{"formula": "Zr31GeN32", "sg": "#221", "xc": "r2SCAN", "ρ [g/cm^3]": 7.20, "energy above the convex hull of competing phases [meV per atom]": 59, "E_coh per atom [eV atom⁻¹]": 7.06, "N(E_F) [per eV per atom]": 0.30}
{"formula": "V3B4", "sg": "#71", "xc": "r2SCAN", "bulk elastic modulus [GPa]": 292}
{"formula": "Ag8Al3", "sg": "#12", "case": "neutral point defect Va_Al", "xc": "r2SCAN", "change in net magnetic moment per vacancy [μB]": 0.00}
{"formula": "TiIrBe2", "sg": "#225", "xc": "r2SCAN", "E_form [eV atom⁻¹]": -0.60}